ωB97M-V//ωB97X-D3(BJ) gives dissociative electron ionisation of an isolated GeO(OH)2 molecule into GeO(OH)⁺, neutral OH and 2 outgoing electrons (remark: not checked against measurements) a thermodynamic energy threshold E_thr at 0 K of 13.22 eV.
ωB97M-V//ωB97X-D3(BJ) gives electron-impact cracking of MoH2F gas to MoHF⁺ + H + 2e⁻ (remark: not checked against measurements) a thermodynamic energy threshold E_thr at 0 K of 11.03 eV.
B2GP-PLYP-D3(BJ)//ωB97X-D3(BJ) predicts that the gas-phase ion-pair formation e⁻ + Ru(allyl)I(CO) → RuI(CO)⁻ + allyl⁺ + e⁻ (remark: not checked against measurements) has a thermodynamic energy threshold E_thr at 0 K of 8.89 eV.
PBE0-D3(BJ)//ωB97X-D3(BJ) gives the gas-phase dissociative ionization e⁻ + Ni(CO)2(SMe2) → Ni(CO)2⁺ + Me2S + 2 e⁻ (remark: not checked against measurements; the double hybrid and the other functionals disagree) a thermodynamic energy threshold E_thr at 0 K of 8.68 eV.
r2SCAN-D4//ωB97X-D3(BJ) predicts that the gas-phase dissociative ionization e⁻ + AlMe2(NEtMe) → AlMe(NEtMe) + CH3⁺ + 2 e⁻ (remark: not checked against measurements) has a thermodynamic energy threshold E_thr at 0 K of 13.43 eV.
r2SCAN-D4//ωB97X-D3(BJ) gives the gas-phase reaction e + InCl(NH2) → NH2⁺ + InCl + 2e (remark: not checked against measurements) a thermodynamic energy threshold E_thr at 0 K of 12.05 eV.
B2GP-PLYP-D3(BJ)//ωB97X-D3(BJ) predicts that the gas-phase reaction e + SiF2(NH3) → NH3⁺ + SiF2 + 2e (remark: not checked against measurements) has a thermodynamic energy threshold E_thr at 0 K of 10.69 eV.
B2GP-PLYP-D3(BJ)//ωB97X-D3(BJ) gives the gas-phase dissociative ionization e⁻ + Et2O → CH3CH2OCH2CH2 + H⁺ + 2 e⁻ (parent molecule: diethyl ether) (remark: this method's mean absolute error is over its lab check's limit) a thermodynamic energy threshold E_thr at 0 K of 17.82 eV.
PBE0-D3(BJ)//ωB97X-D3(BJ) gives the gas-phase dissociative electron attachment e⁻ + Co(CO)(NO) → Co(CO)⁻ + NO (remark: not checked against measurements) a thermodynamic energy threshold E_thr at 0 K of 1.37 eV.
ωB97M-V//ωB97X-D3(BJ) predicts that the gas-phase dissociative electron attachment e⁻ + HfCp2(OMe)2 → HfCp(OMe)2⁻ + Cp (remark: not checked against measurements) has a thermodynamic energy threshold E_thr at 0 K of 3.74 eV.
ωB97M-V//ωB97X-D3(BJ) gives the gas-phase dissociative electron attachment e⁻ + Ru(PhEt)(dmbd) → Ru(PhEt)⁻ + dmbd (PhEt: ethylbenzene, dmbd: 2,3-dimethylbutadiene) (remark: not checked against measurements) a thermodynamic energy threshold E_thr at 0 K of 3.27 eV.
r2SCAN-D4//ωB97X-D3(BJ) gives the gas-phase dissociative ionization e⁻ + PhCF3 → Ph⁺ + CF3 + 2 e⁻ (parent molecule: trifluoromethylbenzene) a thermodynamic energy threshold E_thr at 0 K of 12.59 eV.
B2GP-PLYP-D3(BJ)//ωB97X-D3(BJ) predicts that electron-impact cracking of BH(NH2) gas to B(NH2)⁺ + H + 2e⁻ (remark: not checked against measurements) has a thermodynamic energy threshold E_thr at 0 K of 11.85 eV.
PBE0-D3(BJ)//ωB97X-D3(BJ) predicts that the gas-phase dissociative electron attachment e⁻ + SiMe2(SiMe3) → SiMe2 + SiMe3⁻ (remark: not checked against measurements) has a thermodynamic energy threshold E_thr at 0 K of 1.81 eV.
ωB97M-V//ωB97X-D3(BJ) gives the gas-phase dissociative electron attachment e⁻ + GeMe3(NCO) → GeMe3 + NCO⁻ (remark: not checked against measurements) a thermodynamic energy threshold E_thr at 0 K of 1.04 eV.
r2SCAN-D4//ωB97X-D3(BJ) gives the gas-phase dissociative ionization e⁻ + RhO(OH) → Rh(OH)⁺ + O + 2 e⁻ (remark: not checked against measurements; a ground state's spin is unsure) a thermodynamic energy threshold E_thr at 0 K of 12.86 eV.
PBE0-D3(BJ)//ωB97X-D3(BJ) gives the gas-phase dissociative ionization e⁻ + InMe(AsH3) → InMe⁺ + AsH3 + 2 e⁻ (remark: not checked against measurements) a thermodynamic energy threshold E_thr at 0 K of 7.44 eV.
r2SCAN-D4//ωB97X-D3(BJ) predicts that the gas-phase dissociative ionization e⁻ + SiF4(NH3) → SiF3(NH3)⁺ + F + 2 e⁻ (remark: not checked against measurements) has a thermodynamic energy threshold E_thr at 0 K of 12.32 eV.
r2SCAN-D4//ωB97X-D3(BJ) gives the gas-phase dissociative electron attachment e⁻ + SiCl3(OtBu) → SiCl2(OtBu) + Cl⁻ (remark: not checked against measurements) a thermodynamic energy threshold E_thr at 0 K of 1.09 eV.
ωB97M-V//ωB97X-D3(BJ) gives the gas-phase dissociative electron attachment e⁻ + BCl2 → BCl⁻ + Cl (remark: not checked against measurements) a thermodynamic energy threshold E_thr at 0 K of 3.51 eV.
PBE0-D3(BJ)//ωB97X-D3(BJ) gives the gas-phase ion-pair formation e⁻ + SbH2(SH) → SbH2⁺ + SH⁻ + e⁻ (remark: not checked against measurements) a thermodynamic energy threshold E_thr at 0 K of 9.07 eV.
CCSD(T)//ωB97X-D3(BJ) gives the gas-phase EI fragmentation pathway CoOCl2 + e⁻ → CoOCl + Cl⁺ + 2e⁻ (remark: not checked against measurements; some of this molecule's thresholds have a large triples correction) a thermodynamic energy threshold E_thr at 0 K of 14.76 eV.
CCSD(T)//ωB97X-D3(BJ) gives the gas-phase dissociative electron attachment e⁻ + YH(vinyl)2 → Y(vinyl)2⁻ + H (remark: not checked against measurements) a thermodynamic energy threshold E_thr at 0 K of 2.21 eV.
r2SCAN-D4//ωB97X-D3(BJ) predicts that dissociative electron attachment to gas-phase AlFI2 yielding AlI2⁻ + F (remark: not checked against measurements) has a thermodynamic energy threshold E_thr at 0 K of 3.90 eV.